With PBEsol ΔSCF on r2SCAN+rVV10 geometries, we obtain for a surface Al atom (bonded to 3 O, and to C of the adsorbate; 0.5 Å above the adsorbate-free surface's top heavy atom; one of 2 alike) beside intact adsorbed MgCp2 on bare α-Al2O3(0001) (coverage 0.73 per nm²) (remark: its lab check passed, but had no case like this; partly dissociated, with a bond stretched by over 18%; its calibration, in a metal, may not carry over) a BE(Al 2p3/2) relative to E_vac of the surface prior to adsorption (single-line experimental calibration) of 78.00 eV.